Calculated properties

MnNb₁₁As₂Te₁₄ (Pm, no. 6) was studied in r2SCAN, where its energy of formation equals -0.56 eV per atom.
Within r2SCAN, K₂CuNbOTe₃ (P2₁/c, no. 14) is found to have an energy of formation of -1.16 eV per atom.
Within r2SCAN+rVV10, Sn2GeO6 (P321) is found to have an energy of formation of -1.92 eV per atom.
SbP₈ (C2/m, no. 12) was studied in r2SCAN+rVV10, where its energy of formation equals 0.02 eV per atom.
InAsS4 (I-4) was studied in r2SCAN+rVV10, where its energy of formation equals -0.31 eV per atom.
Within HSE06, AgCuSiSe3 (Cc) is found to have an energy of formation of -0.39 eV per atom.
ZrTiN₂ (Fd3̄m, no. 227) was studied in r2SCAN, where its energy of formation equals -1.89 eV per atom.
Sc₂Ni₂In (I4₁/amd, no. 141) was studied in r2SCAN, where its energy of formation equals -0.53 eV per atom.
Within HSE06, AgInV2O7 (C2) is found to have an energy of formation of -1.97 eV per atom.
BaGa₂Se₄ (Cccm, no. 66) was studied in r2SCAN, where its energy of formation equals -1.28 eV per atom.
Within r2SCANh, Rb₃₂AcTi₇O₃₁F (P1, no. 1) is found to have an energy of formation of -2.20 eV per atom.
Within r2SCAN, KGe₃TaO₉ (P6̄c2, no. 188) is found to have an energy of formation of -2.21 eV per atom.
Within r2SCAN, LiLa₄Cu₃O₄Se₄ (P4̄2m, no. 111) is found to have an energy of formation of -2.34 eV per atom.
Within r2SCAN, PdCuSb₂ (P3̄m1, no. 164) is found to have an energy of formation of -0.21 eV per atom.
MgCo₁₀Zn₄Si₅ (P4/mmm, no. 123) was studied in r2SCAN, where its energy of formation equals -0.26 eV per atom.
Within HSE06, Ba₇V₄O₁₇ (R3̄m, no. 166) is found to have an energy of formation of -2.88 eV per atom.
Ge₁₇Se₂ (P2₁/m, no. 11) was studied in r2SCAN+rVV10, where its energy of formation equals -0.03 eV per atom.
BaAg₂SiSe₃S (Cm, no. 8) was studied in r2SCAN+rVV10, where its energy of formation equals -0.95 eV per atom.
AsTe₂ (C2/m, no. 12) was studied in r2SCAN+rVV10, where its energy of formation equals 0.03 eV per atom.
Sc₈Zr₄Co₂RuSnGe₂ (Immm, no. 71) was studied in r2SCAN, where its energy of formation equals -0.48 eV per atom.
NaLi₃Mg₄Sb₄O₁₆ (C2, no. 5) was studied in r2SCAN, where its energy of formation equals -2.16 eV per atom.
CsKCa₆Si₂As₂ (R3m, no. 160) was studied in r2SCAN, where its energy of formation equals -0.75 eV per atom.
NaBa2Cr4P4 (I4mm) was studied in r2SCAN+rVV10, where its energy of formation equals -0.73 eV per atom.
Within PBEsol, RbSr₂I₅ (I4/mcm, no. 140) is found to have an energy of formation of -1.66 eV per atom.
spinel Sn3N4 (Fd-3m) was studied in r2SCAN, where its energy of formation equals 0.08 eV per atom.
MoTc₂B (Cmcm, no. 63) was studied in r2SCAN, where its energy of formation equals -0.32 eV per atom.
Within PBEsol, Li₂LaSi₂C (I4/mmm, no. 139) is found to have an energy of formation of -0.27 eV per atom.
BaPtAl₄Si₂ (P4/mmm, no. 123) was studied in r2SCAN, where its energy of formation equals -0.63 eV per atom.
Mo₅ReAsTe₇ (P1̄, no. 2) was studied in r2SCAN, where its energy of formation equals -0.23 eV per atom.
Na₉CaZr₂₄N₃₆ (P2/m, no. 10) was studied in r2SCAN, where its energy of formation equals -1.60 eV per atom.
Within r2SCAN, hexagonal Mn₃Ge is found to have an energy of formation of -0.12 eV per atom.
Within r2SCAN+rVV10, Mg₉Zn₂O₁₀(OH)F (R3̄m, no. 166) is found to have an energy of formation of -2.73 eV per atom.